{"formula": "YGaN2", "sg": "P4/mmm", "xc": "GGA-PBE", "lowest Γ-point phonon frequency excluding acoustic modes (imaginary reported as negative) [cm^-1]": -256.9}